DFT results

PBE0-D3(BJ)//ωB97X-D3(BJ) run on gas-phase CoCl2(NH2) fragmenting into CoCl(NH2) and atomic chlorine (remark: not checked against measurements) finished: bond dissociation energy (BDE) at 0 K = 2.36 eV
r2SCAN+rVV10 run on Ru adatom on Ta(100) (remark: this method missed its lab check on metal adatoms) finished: Eb of the adatom relative to the free atom (negative = bound) = -7.724 eV
r2SCAN+rVV10 run on H-terminated Si(001)-(2×1) except at the reaction site, reaction SiH3* + H* → SiH2* + H2(g) (elimination from an adsorbed fragment; the group's H leaves with the other site's H) at the two atoms of one dimer (Si-SiH3 and Si-H), A = 2.36 nm² per surface cell (remark: not checked against measurements; the path's product lies well above the lowest) finished: energy change of reaction, final state = separated products = 2.66 eV, energy of reaction to the adsorbed products (desorption not included) = 2.64 eV, energy needed to release the adsorbed product into the gas phase = 0.02 eV
rev-vdW-DF2//r2SCAN+rVV10 run on a-Si3N4 with coverages of 4.3 nm⁻² for F and 4.3 nm⁻² for NH, etch step (*N)2SiF2 + HF(g) + H2O(g) → (*N)SiF3 + *NH + H2O(g) (HF breaking the Si-N back bond, with H2O as the proton's relay; once the site has reacted with 1 HF), fourfold-coordinated Si, initially 1.58/1.58 Å from its F neighbors and 1.72/1.74 Å from its N neighbors, 1.72 Å bond dissociates, 1.16 nm² simulation cell (remark: not checked against measurements; its edge-sharing tetrahedra may be unusually reactive; one patch of a glass that a learned potential made; one site of one small amorphous model; the surface is metastable, as it has a lower form) finished: reaction energy from separated reactants to separated products = -0.90 eV, reaction energy before product desorption (relative to isolated reactants) = -1.36 eV
transition-state theory on HSE06-D3(BJ)//r2SCAN+rVV10 run on Cu2O(100) with 5.6 bridging OH per nm² (a model of copper's native oxide), carrying the product of Ru(EtCp)2 → C14H17Ru* + H* (by C-H scission, and then H2O leaves to the gas, taking the surface's OH with it), H2 adsorbed, at a gas pressure of 10 Pa, in a 1.43 nm² simulation cell (remark: not checked against measurements; the precursor's own reaction is doubtful; the reference surface relaxed to a lower form) finished: log10(equilibrium coverage) of the molecularly adsorbed species at 250 °C, as a fraction of sites and with reactions neglected = -7.6
HSE06-D3(BJ)//r2SCAN+rVV10 run on SiO2(0001) (α-quartz, 9.7 geminal SiOH/nm²), etch step (*O)2SiF2 + CHF3(g) → (*O)SiF3 + *OCHF2 (CHF3 breaking the Si-O back bond), simulation cell of 1.44 nm² (remark: r2SCAN+rVV10 missed its lab check on barriers) finished: Ea (from the adsorbed state) = 3.22 eV, barrier height relative to the separated reactants = 2.94 eV, reverse activation barrier = 1.24 eV
DFT (r2SCAN) run on P-doped Σ7 (0001) twist grain boundary in hcp Ru, most stable site, solute coverage of 1 atom per 1.33 nm² finished: closest P-Ru separation at the solute atom = 2.31 Å, Bader charge of the P solute = -0.27 e, V_Vor(P solute) = 13.3 Å³
scalar-relativistic PBE0 run on isolated P⁰–Ga⁰ atom pair, lowest potential curve found, separated-atom asymptote set to zero (remark: not checked against measurements) finished: pair potential V(r) at r = 0.2 Å = 8825.0 eV, pair potential V(r) at r = 0.25 Å = 5517.0 eV, pair potential V(r) at r = 0.3 Å = 3587.6 eV, pair potential V(r) at r = 0.35 Å = 2411.6 eV, pair potential V(r) at r = 0.4 Å = 1685.0 eV, pair potential V(r) at r = 0.45 Å = 1221.6 eV
r2SCAN+rVV10 run on CF4 adsorbed on an amorphous Al2O3 surface carrying 7.2 F per nm², not dissociated, surface concentration 0.90E14 cm-2 (remark: not checked against measurements; one small patch, and a learned potential made the glass; the surface is metastable, as it has a lower form) finished: E_ads (negative for stable adsorption) = -0.42 eV
HSE06 (relaxed in HSE06) run on a-In-Ga-Zn-O (In:Ga:Zn = 1:1:4) containing an H_i defect, Fermi energy at EC, chemical potential set by ½H2 (remark: a learned potential made the glass; not checked against measurements; some of its traps are shallow in r2SCAN, and may ionise in a larger cell) finished: formation energy standard deviation among defect sites, charge -1 = 0.43 eV
LAK + Boltzmann transport with a constant mean free path run on CaNiH3 (Pm-3m), r2SCAN structure (remark: the same calculation in r2SCAN missed its lab check) finished: apparent charge-carrier density from the modulus of the mean Hall constant at 295 K = 3.95 ×10²² cm⁻³, Hall mobility per nm of mean free path at 295 K = 1.18 cm2/V·s
rev-vdW-DF2 run on Co_2/1T-HfS2 (monolayer), unreacted with the surface (remark: the same calculation in r2SCAN+rVV10 missed its lab check; rests on an intact structure that is metastable against reacting with the surface) finished: energy of the heaped or upright form less the flat-lying form = 1.68 eV
PBE0-D3(BJ)/SMD//B3LYP-D4 run on aqueous Ge-O scission with HF2⁻ as the etching species (GeCl2(OH)-OGeH3 cluster for GeO2), 3 additional explicit water molecules, 1 M etchant, associative mechanism (remark: this method missed its lab check) finished: Gibbs free energy of activation ΔG‡ at 25 °C for the greatest climb from the reactants or any previously reached minimum = 40.3 kJ mol⁻¹, common logarithm of the transition-state theory (TST) rate per bond per second in 1 molar etchant at 25 °C = 5.7
LAK on r2SCAN geometries run on a-InGaZnO4 at a low density of 5.53 g/cm³, In atom (with a share of the trapped electrons; neighbours O at 2.08, 2.12, 2.29 and 2.45 Å; nearest metal In at 2.75 Å; 1.55 Å from the defect) at an O vacancy (charge 0; the missing O was bonded to 2 In and 1 Ga; nearest metals In at 1.5 Å, In at 2.0 Å, Ga at 2.9 Å, Ga at 3.2 Å and In at 3.2 Å) (remark: such values missed their lab check, which had only other elements; a learned potential made the glass; the sign means little, as η is near 1) finished: indium-115 quadrupolar coupling C_Q = -309 MHz, asymmetry parameter of the nuclear quadrupole interaction = 0.94
rev-vdW-DF2 run on the reaction PF2O* → PF2* + O* on Ir(111) finished: TS O···P distance (bond cleavage) = 2.06 Å, abs(ν_imag) at the TS, rigid slab = 354 cm-1, net adsorbate charge at the transition state from Bader analysis = -0.45 e, ZPE difference between transition state and initial state = -0.06 eV
rev-vdW-DF2 run on *AlH3Br → *AlH3 + *Br on Al3Ti(110) (Al-terminated) (remark: this method missed its lab check) finished: ETS − EIS, with the adsorbed reactant as initial state = 0.33 eV
binary-encounter-Bethe (BEB) theory on Hartree-Fock orbitals with an ωB97M-V threshold run on gaseous OsBr2, name: osmium dibromide (remark: not checked against measurements; Hartree-Fock's electronic state may differ from DFT's) finished: total ionisation cross section σ_ion for 70 eV electrons = 12.4 Å², total ionisation cross section σ_ion for 100 eV electrons = 11.8 Å², total ionisation cross section σ_ion for 200 eV electrons = 9.09 Å², total ionisation cross section σ_ion for 500 eV electrons = 5.23 Å², total ionisation cross section σ_ion for 1000 eV electrons = 3.14 Å²
rev-vdW-DF2 on r2SCAN+rVV10 geometries run on Bi adatom on a free-standing h-BN monolayer with a 21.8° 5-7 grain boundary with N-N bonds (remark: not checked against measurements; assumes that the spin changes freely) finished: energy barrier for penetration through the sheet from above, measured from the landing site = 4.79 eV, crossing barrier from the lower face to the upper face, with the landed adatom as initial state = 5.18 eV
scalar-relativistic ωB97M-V run on an isolated pair of neutral F and Ge atoms, lowest electronic state found, head-on collision, by centre-of-mass energy (remark: not checked against measurements) finished: classical turning point at 1 eV = 1.308 Å, classical turning point at 3 eV = 1.267 Å, classical turning point at 10 eV = 1.171 Å, classical turning point at 30 eV = 1.030 Å, classical turning point at 100 eV = 0.830 Å, classical turning point at 300 eV = 0.616 Å
DFT (r2SCAN) run on HfO2 (Pca21), N on O's site next to a vacancy of O, in its lowest form at each charge (remark: not checked against measurements) finished: relaxation volume in charge state 0 = 0.6 Å³
r2SCAN+rVV10//rev-vdW-DF2 run on TiI4 adsorbed on the (131) surface of C54-phase TiSi2 with mixed Si/Ti termination (lattice parameters a < b < c) (remark: the same calculation in rev-vdW-DF2 missed its lab check on binding energies; some starts fell apart, so it may be short-lived) finished: harmonic Gibbs free energy of adsorption at 10 Pa and 200 °C = -2.82 eV, harmonic Gibbs free energy of adsorption at 10 Pa and 300 °C = -2.53 eV, harmonic Gibbs free energy of adsorption at 10 Pa and 400 °C = -2.25 eV
r2SCAN+rVV10 run on shorted MIM capacitor with a wurtzite GaN(0001) dielectric and Cu(111) electrodes, monodomain ferroelectric 8 cation layers thick, fcc Cu constrained to its in-plane lattice, abrupt interfaces (remark: not checked against measurements) finished: P⊥ (E = 0, mid-film structure, vs. layered hexagonal) = 134.1 μC/cm2, D at the film center = 134.4 μC/cm2, out-of-plane strain at the film center relative to bulk with the same in-plane lattice parameters = -0.1 %, average out-of-plane polar off-centering of cations relative to anions in the bulk = 0.64 Å
scalar-relativistic LDA run on isolated Ni⁰–Nb⁰ atom pair, lowest state found, impact parameter b = 0, vs. Ecm (remark: not checked against measurements) finished: classical turning point at 1000 eV = 0.600 Å, classical turning point at 3000 eV = 0.4208 Å
r2SCAN+rVV10 run on brookite TiO2 with 7 Ti replaced by Sn in a cell of 8 formula units, single SQS, zero stress, space group P1 (remark: not checked against measurements; the brookite cell's phonons weren't tested) finished: average Sn–ligand bond length = 2.058 Å, effective coordination number of Sn = 6, average Ti–ligand bond length = 1.970 Å, effective coordination number of Ti = 5.9